1. As6GaIn5 (No. 115), using the In5GaP6 cell parameters: r²SCAN average nearest-neighbor distance 2.515 Å, average distance from the As site to its 4 nearest neighbors 2.526 Å
2. H6Na3V (No. 148), using the Na3CrH6 cell parameters: r²SCAN average nearest-neighbor distance 1.910 Å, average distance from the V site to its 6 nearest neighbors 1.768 Å